Computed values

With r2SCAN+rVV10, we obtain for Tl3YAc2Se6 (#12) an occupation n_6s per Tl atom of 1.9, a VBM-referenced center of mass of the occupied Tl 6s partial DOS of -4.57 eV, an occupation n_6p per Tl atom of 0.9, an occupation n_4d per Y atom of 1.7, an occupation n_6d per Ac atom of 1.8 and an occupation n_5f per Ac atom of 0.4.
Calculations on Nb4Ir5In (P4/mmm) with DFT (r2SCAN) yield an occupation n_5p per In atom of 2.2 and an occupied In 5p band centre relative to E_F of -4.64 eV.
With DFT (r2SCAN), we obtain for Ti3SnO (#63) an occupation n_3d per Ti atom of 2.9, an occupied Ti 3d band centre relative to E_F of -1.89 eV, an occupation n_5s per Sn atom of 1.3, an occupied Sn 5s band centre relative to E_F of -8.55 eV, an occupation n_5p per Sn atom of 3.1 and an occupied Sn 5p band centre relative to E_F of -3.46 eV.
With r2SCAN+U, we obtain for Mn2AlO4 (Pnma) an occupation n_3d per Mn atom of 5.0, a VBM-referenced center of mass of the occupied Mn 3d partial DOS of -3.30 eV, an occupation n_3p per Al atom of 0.7, a VBM-referenced center of mass of the occupied Al 3p partial DOS of -5.11 eV, an occupation n_2p per O atom of 5.2 and a VBM-referenced center of mass of the occupied O 2p partial DOS of -4.11 eV.
With r2SCAN+U+rVV10, we obtain for MgNiF6 (#166) an occupation n_3d per Ni atom of 7.7, a VBM-referenced center of mass of the occupied Ni 3d partial DOS of -3.27 eV, an occupation n_2p per F atom of 5.6 and a VBM-referenced center of mass of the occupied F 2p partial DOS of -1.66 eV.
Calculations on C9H8CuN4O3 (P-1) with r2SCAN+rVV10 yield an occupation n_3d per Cu atom of 9.3, a VBM-referenced center of mass of the occupied Cu 3d partial DOS of -2.08 eV, an occupation n_2p per C atom of 2.6, a VBM-referenced center of mass of the occupied C 2p partial DOS of -5.59 eV, an occupation n_2p per O atom of 4.7 and a VBM-referenced center of mass of the occupied O 2p partial DOS of -4.58 eV.
Calculations on Cu3Pt3Te8 (R-3m) with r2SCAN+rVV10 yield an occupation n_5p per Te atom of 4.3 and an occupied Te 5p band centre relative to E_F of -3.69 eV.
With DFT (r2SCAN), we obtain for Li2AgNpS4 (#10) an occupation n_4d per Ag atom of 9.7, an occupied Ag 4d band centre relative to E_F of -3.75 eV, an occupation n_6d per Np atom of 2.5, an occupation n_5f per Np atom of 3.9, an occupied Np 5f band centre relative to E_F of -1.36 eV and an occupation n_3p per S atom of 4.7.
With DFT (r2SCAN), we obtain for Sr2NiZn2As3 (#194) an occupation n_3d per Ni atom of 9.0, an occupied Ni 3d band centre relative to E_F of -1.25 eV, an occupation n_3d per Zn atom of 10, an occupied Zn 3d band centre relative to E_F of -7.16 eV, an occupation n_4s per As atom of 1.8 and an occupied As 4s band centre relative to E_F of -10.83 eV.
With DFT (r2SCAN), we obtain for Ra2Mg(BO3)2 (#166) an occupation n_2p per B atom of 1.1, a VBM-referenced center of mass of the occupied B 2p partial DOS of -4.03 eV, an occupation n_2p per O atom of 5.2 and a VBM-referenced center of mass of the occupied O 2p partial DOS of -2.40 eV.
Calculations on LiN3O4·2H2O (#15) with r2SCAN+rVV10 yield an occupation n_2p per N atom of 2.2, a VBM-referenced center of mass of the occupied N 2p partial DOS of -4.84 eV, an occupation n_1s per H atom of 0.4, a VBM-referenced center of mass of the occupied H 1s partial DOS of -5.79 eV, an occupation n_2p per O atom of 4.6 and a VBM-referenced center of mass of the occupied O 2p partial DOS of -2.59 eV.
With DFT (r2SCAN), we obtain for La3Co2Zn3 (#63) an occupation n_5d per La atom of 2.6, an occupied La 5d band centre relative to E_F of -1.77 eV, an occupation n_4f per La atom of 0.2, an occupied La 4f band centre relative to E_F of -1.17 eV, an occupation n_3d per Co atom of 7.9 and an occupied Co 3d band centre relative to E_F of -1.84 eV.